Simulation summary

* Fe<sub>8</sub>Ir (space group #139): r²SCAN formation energy -0.08 eV/atom
* ZrPd2P2 (space group P-3m1): r²SCAN formation energy -0.90 eV/atom